Calculated properties

Within B3LYP-D4/C-PCM with no outer waters, [Ru(NH2OH)(H2O)5]²⁺(aq) (octahedral, singlet, ligand bound by 1 amine N, protonated at O on N; ligand, in any protonation state: hydroxylamine) is found to have a Ru-N(amino) bond length of 2.054 Å, a r_min(Ru–O_water) of 2.135 Å and a longest Ru–OH2 bond length of 2.178 Å.